First-principles data

r2SCANh predicts that double perovskite Ba2LuBiO6 has a net spin moment of 0.0 μ_B/atom.
r²SCAN predicts that CsCu4Se4 (I4/m) has a net spin moment of 0.0 μ_B/atom.
r²SCAN predicts that Tl3InTe4 (I-42m) has a net spin moment of 0.0 μ_B/atom.
r2SCAN+rVV10 gives CaThI6 (P-31c) a net spin moment of 0.0 μ_B/atom.
r²SCAN predicts that Ca2ZnN2 (I4/mmm) has a net spin moment of 0.0 μ_B/atom.
r²SCAN gives MnFeAs (Pnma) a net spin moment of 0.0 μ_B/atom.
GGA-PBE predicts that barium trisulfide (P-42_1m) has a net spin moment of 0.0 μ_B/atom.
r²SCAN gives Mn2FeSi (P4/nmm) a net spin moment of 0.3 μ_B/atom.
r2SCAN+rVV10 predicts that Ba3Au2O6 (Pmmm) has a net spin moment of 0.0 μ_B/atom.
r2SCAN+U predicts that Bi4NiCoO8 (P-4) has a net spin moment of 0.0 μ_B/atom.
r2SCAN+U predicts that KTi2F7 (Fmmm) has a net spin moment of 0.0 μ_B/atom.
r²SCAN predicts that CdCo3S4 (P-43m) has a net spin moment of 0.0 μ_B/atom.
GGA-PBE gives RbYbI3 (Pnma) a net spin moment of 0.0 μ_B/atom.
r²SCAN predicts that NaCdAs (P4/nmm) has a net spin moment of 0.0 μ_B/atom.
r²SCAN predicts that Chevrel-phase Mo3Te4 has a net spin moment of 0.0 μ_B/atom.
r2SCAN+U predicts that K2AgNiF6 (P4/mbm) has a net spin moment of 0.0 μ_B/atom.